Calculated properties

formula  symmetry  case  theory  remark  result
rhombohedral NaGaIn<sub>2</sub>Br<sub>6</sub>  No. 148  -  PBEsol  -  static dielectric constant 16
orthorhombic MgCd<sub>3</sub>S<sub>2</sub>Te<sub>2</sub>  No. 42  -  PBEsol  -  transverse speed of sound in a polycrystal 1.733 km/s; elastic Debye temperature 189.8 K
monoclinic Hg<sub>2</sub>GaAl  No. 12  -  HSE06  -  bulk modulus 49 GPa
trigonal BaScCu<sub>2</sub>Ge<sub>2</sub>  No. 164  -  PBEsol  without LO-TO splitting  highest zone-center phonon frequency 240 cm⁻¹
cubic ZnZr<sub>3</sub>O  No. 221  -  HSE06  -  volume 17 Å³ per atom
orthorhombic Ba<sub>2</sub>Tl<sub>2</sub>O<sub>5</sub>  No. 46  +2.4% biaxial strain in the (001) plane  PET-MAD-S 1.6 (machine-learned potential)  -  energy relative to the unstrained cell 8.678 meV/atom; mean in-plane stress, positive in tension 3.123 GPa
brownmillerite Ba<sub>2</sub>In<sub>2</sub>O<sub>5</sub>  -  +2% biaxial strain in the (001) plane, other dimensions held  r2SCAN  doubtful  mean electronic relative permittivity 4.202; long-wavelength refractive index (mean over directions) 2.050
orthorhombic Sr<sub>2</sub>Ni<sub>2</sub>InSn<sub>5</sub>  No. 38  -  HSE06  -  volume 24 Å³ per atom
tetragonal WNb  No. 131  -  optB88-vdW  -  volume 17 Å³ per atom
hexagonal Ti<sub>6</sub>AlSb<sub>2</sub>  No. 189  on the lattice of Ti6SnSb2  HSE06  -  density of states within about 0.2 eV of the Fermi level 0.223 states/eV per atom
hexagonal LaCuGe  No. 187  -  HISS  -  theoretical band gap 0.0 eV
orthorhombic CaS<sub>2</sub>  No. 71  -  SevenNet-l3i5 (machine-learned potential)  -  shear modulus (Hill average) 16.03 GPa; Young's modulus (Hill average) 42.67 GPa; Poisson's ratio (Hill average) 0.331; longitudinal speed of sound in a polycrystal 5.077 km/s; transverse speed of sound in a polycrystal 2.552 km/s; elastic Debye temperature 297.8 K
orthorhombic HfMoGe  No. 62  -  HISS  -  volume 17 Å³ per atom
tetragonal BaMn<sub>2</sub>BiAs  No. 107  -  r2SCAN  not the ground state; doubtful: it relaxed to a cell whose proportions differ from the given one's by over 8%  bulk modulus 39 GPa
monoclinic Ba<sub>2</sub>HgAsSb  No. 11  -  TASK  -  hole mass (harmonic mean over directions) 0.184 m_e
monoclinic W<sub>2</sub>Nb<sub>2</sub>Si<sub>3</sub>Ge  No. 6  -  PET-OMAD-S (machine-learned potential)  without LO-TO splitting  highest zone-center phonon frequency 427 cm⁻¹